With r2SCAN meta-GGA, we obtain for a (0 0 1)-oriented surface of lutetium orthotantalate (LuTaO4) in I4_1/a (against: SiC) a semilocal ionisation energy of 7.97 eV and a semilocal electron affinity of 3.09 eV.